Simulation summary

Cl-covered NbSi2(10-12) surface with Si termination (atomic Cl adlayer), surface cell area 1.53 nm²; optB88-vdW//rev-vdW-DF2 (remark: not checked against measurements; the surface itself rearranges; at best metastable in rev-vdW-DF2; may be far too high, as forms that rebuild the surface were set aside); E_f per adsorbate at 13.0 nm⁻² (average, referenced to Cl2(g)): -1.40 eV
SiHN(C(CH3)(NCH3))(CH3)* + H* formation from SiH2N(C(CH3)(NCH3))(CH3)* on (100)-oriented, nickel-terminated δ-Ni2Si (axes chosen so that b < a < c); rev-vdW-DF2 (remark: this method missed its lab check); intrinsic activation energy of the surface step, from the adsorbed reactant: 0.33 eV
SiCl2I* dissociation into SiClI* and Cl* on the Si-terminated C49-TiSi2(021) surface (a < c < b); RPBE//rev-vdW-DF2 (remark: the surface itself rearranges; a bond is so stretched that an adsorbate may be little more than its pieces; the barrier may be far too high, as the path may not begin at the reactant's lowest pose); intrinsic activation energy of the surface step, from the adsorbed reactant: 0.36 eV
tetragonal (P42/nmc) Hf0.5Zr0.5O2 with Ca on 3.12% of the cation sites and compensating vacancies on 1.56% of the O sites, clamped to the polar phase's (111) plane at -2% biaxial strain, in its own lowest orientation, one quasi-random Zr16Hf15CaO63 cell; HSE06 on r²SCAN+rVV10 geometries (remark: not checked against measurements; the tetragonal cell is distorted, and is tetragonal only on average); calculated VBM–CBM gap (counting any defect levels): 5.5 eV
α-cristobalite SiO2(101) with 4.9 single silanols per nm², reaction O-HfCl(OH)2* + H2O → O-Hf(OH)3* + HCl (co-reactant's ligand exchange; following O-H* + HfCl4 → O-HfCl3* + HCl and then O-HfCl3* + H2O → O-HfCl2(OH)* + HCl and then O-HfCl2(OH)* + H2O → O-HfCl(OH)2* + HCl; the grafted Hf is bonded to one O and one OH of the surface), 1.63 nm² cell; HSE06-D3(BJ)//r²SCAN+rVV10 (remark: not checked against measurements); adsorption energy of the reactant before it reacts (negative values mean binding): -0.70 eV; ΔE_rxn from the separated reactants to the separated products: 0.44 eV; product-complex energy relative to the separated reactants (products adsorbed, not yet desorbed): 0.05 eV; energy needed to release the adsorbed product into the gas phase: 0.39 eV
a 6-atom Ru cluster on monolayer WS2, unreacted with the surface; r²SCAN+rVV10 (remark: this method missed its lab check; its magnetic state differs between methods; the flat form isn't level); energy of the heaped or upright form less the flat-lying form: -2.24 eV
rutile (TiO2), nearest-neighbor H_i–V_Ti pair, in the q = -3 charge state; r2SCAN meta-GGA; Bader charge on a single Ti atom at 3.7 Å from the defect centre: 2.30 e; Bader charge on a single Ti atom at 4.0 Å from the defect centre: 2.30 e
hydroxylated monoclinic ZrO2(-111) facet bearing 4.5 bridging OH groups per square nanometer, reaction MoCl5 → MoCl4* + Cl* at a full inhibitor layer of acetic acid (bound by AcOH + OH* → C2H3O2* + H2O; 4.5 per nm²), supercell area 1.33 nm², p_gas = 10 Pa; transition-state theory on r²SCAN+rVV10 (remark: not checked against measurements; a higher saddle may lie on the way; an unconfirmed saddle; other bonds change too; with estimated vibrations); Arrhenius E_a of the reaction from the adsorbed state at 400 °C: 0.92 eV; log10 of the prefactor of the reaction from the adsorbed state in s⁻¹ at 400 °C: 10.6; log10 of the first-order rate constant for reaction of the adsorbed species, in s⁻¹, at 400 °C: 3.7; log₁₀ of the forward reaction rate per surface site (s⁻¹) at 400 °C, back reaction ignored: -4.6
amorphous mixed oxide of indium, gallium and zinc in the atomic proportions 10:1:1, O atom (bonded to 2 In and 1 Ga; 3.17 Å from the defect) at an O vacancy (charge 0; the missing O was bonded to 3 In; nearest metals In at 1.3 Å, In at 1.9 Å, In at 2.5 Å, In at 3.6 Å and In at 3.6 Å); r2SCAN meta-GGA (remark: not checked against measurements; a learned potential made the glass; includes a lasting rearrangement of the glass; with the core hole its sign may differ); ΔE_B(O 1s, initial state) with respect to the pristine-film O average: -0.41 eV; initial-state O 1s core-level shift (CLS) from the same atom's binding energy in the pristine structure: 0.08 eV
diamond cubic Si, nearest-neighbor N_i–As_Si pair, charge 0, Cs symmetry, local vibrational mode: the 2nd highest of 3; HSE06 at r²SCAN's lattice; harmonic vibrational frequency (64-site supercell, single k-point): 686 cm^-1
amorphous mixed oxide of indium, gallium and zinc in the atomic proportions 1:1:2, O atom (bonded to 1 Ga and 2 Zn; 2.77 Å from the defect) at an O vacancy (charge 0; the missing O was bonded to 1 In and 3 Zn; nearest metals In at 1.6 Å, Zn at 1.8 Å, Zn at 2.3 Å, Zn at 2.4 Å and Ga at 3.6 Å); HSE06 on r²SCAN geometries (remark: such values missed their lab check; a learned potential made the glass); nuclear quadrupole coupling constant C_Q of ¹⁷O: 5.56 MHz
amorphous mixed oxide of indium, gallium and zinc in the atomic proportions 5:1:6, Zn atom (bonded to 5 O at 2.02 to 2.12 Å), defect-free, melt-quenched sample 3; r²SCAN with semicore states (remark: such values missed their lab check; a learned potential made the glass); ⁶⁷Zn NQCC (C_Q): 12.2 MHz
amorphous InGaZnO4, Ga atom (neighbours O at 1.82, 1.82, 1.86 and 1.87 Å; nearest metal Zn at 3.05 Å; 2.47 Å from the defect) at interstitial H (charge +1; as a hydroxyl; nearest metals Ga at 2.5 Å, Zn at 2.5 Å, Zn at 2.5 Å, Zn at 2.6 Å and Ga at 3.0 Å); r2SCAN meta-GGA (remark: such values missed their lab check; a learned potential made the glass); ⁷¹Ga quadrupolar coupling constant C_Q: -17.6 MHz; asymmetry parameter of the nuclear quadrupole interaction: 0.07
fcc Rh(110) with 8.2 O atoms per nm², deposited at random and annealed, mean of 2 samples, 123 Å² surface cell; LAK + Boltzmann transport (remark: the same calculation in r2SCAN missed its lab check); drift-momentum loss fraction 1 − p on electron scattering (specular = 0): 0.905; surface-scattering contribution to the resistivity–thickness product per surface, thick-film limit, averaged over current directions: 5.38 μΩ cm nm; one surface's contribution to (ρ − ρ_0)d in a thick film with current along [1-10]: 3.84 μΩ cm nm; one surface's contribution to (ρ − ρ_0)d in a thick film with current along [001]: 6.93 μΩ cm nm
an antiparallel bilayer of HfS2 in AbC AcB stacking, at +2% biaxial strain, sites lettered from the bottom, anions in capitals; optB86b-vdW (remark: not checked against measurements); valence-band maximum (VBM) vs. vacuum above the slab: -6.580 eV; E_CBM w.r.t. the vacuum above the top surface: -5.229 eV
the reaction CH3NHC* → CH3NC* + H* on Mo(110); harmonic transition-state theory on RPBE//rev-vdW-DF2; log10 of the forward rate constant in s⁻¹ at 200 °C: 3.6; log10 of the forward rate constant in s⁻¹ at 300 °C: 5.3; log10 of the forward rate constant in s⁻¹ at 400 °C: 6.5; log10 of the reverse rate constant in s⁻¹ at 300 °C, per site at unit coverages: -0.9